Simulation summary

crystal & space group & system & theory & calculated band gap [eV] \\
\hline
GeInSbSe4 & - & 2D sheet & LDA (VWN) & 0.15 \\
tetragonal Sr2TiSnO6 & #123 & - & WC & 2.88 \\
rhombohedral LaBiRu2O6 & #155 & pressure: 7.5 GPa & PBE & 0.00 \\
hexagonal ordered Ge0.5Si0.5O2 & #186 & - & HSE06@PBE & 6.23 \\